| crystal | symmetry | system | functional | remark | ballistic conductance [G₀] | ballistic conductance per unit cross-sectional area [×10¹⁵ S/m²] | ratio of ballistic conductance per cross-sectional area to that of the bulk | (σ/τ)/(σ/τ)_bulk at equal constant τ |
|---|---|---|---|---|---|---|---|---|
| Pd₂Al₃ | P3̄m1 | free-standing [21̄1̄0] NW (diameter 0.58 nm), 7-atom Al₄Pd₃ repeat unit, axial transport at 300 K | r2SCAN meta-GGA | not checked against measurements | 3.76 | 1.10 | 2.05 | 1.42 |